Task: estimate the r2SCAN meta-GGA result for Sn4Ag in No. 125.
Answer: N(EF) with SOC 0.49 per eV per atom

Task: estimate the r2SCAN+rVV10 result for Ca2Sb in P4/nmm.
Answer: N(EF) with SOC 0.12 per eV per atom

Q: What does r2SCAN meta-GGA give for MgSc4C2Sb in No. 187?
A: The N(EF) with SOC is 0.32 per eV per atom.

Task: estimate the r2SCAN+rVV10 result for AlCu2TlTe4 in No. 121.
Answer: N(EF) with SOC 0.03 per eV per atom

Q: What does r2SCAN meta-GGA give for Pd3Te in Fm-3m?
A: The N(EF) with SOC is 0.42 per eV per atom.

Task: estimate the r2SCAN meta-GGA result for SnRhSc in No. 194.
Answer: N(EF) with SOC 0.42 per eV per atom

Task: estimate the r2SCAN meta-GGA result for Mo3Ta in No. 129.
Answer: N(EF) with SOC 0.36 per eV per atom

Task: estimate the r2SCAN meta-GGA result for Ga5PdU in No. 123.
Answer: N(EF) with SOC 0.43 per eV per atom

Task: estimate the r2SCAN meta-GGA result for Ti2Ni2Sb in P4/mbm.
Answer: N(EF) with SOC 0.46 per eV per atom

Q: What does r2SCAN meta-GGA give for Pt6Sm2P3 in No. 141?
A: The N(EF) with SOC is 0.47 per eV per atom.

Task: estimate the r2SCAN meta-GGA result for Zn7Au4Y3 in No. 12.
Answer: N(EF) with SOC 0.43 per eV per atom

Task: estimate the r2SCAN meta-GGA result for Ru2HfBa3O9 in No. 194.
Answer: N(EF) with SOC 0.19 per eV per atom